Computed values

Task: estimate the DFT-PBE result for the (110) surface of Pa3Sb4 (I-43d).
Answer: surface energy 1.06 J/m2

Q: What does VASP (PBEsol) give for SnS:Na ([Na] = 10^19.6 cm⁻³, growth temperature 500 °C, anion share 1)?
A: The log10 of the holes per cm³ is 19.82, the log10 of the compensating charge per cm³ is 12.66 and the supersaturation is -0.300 eV.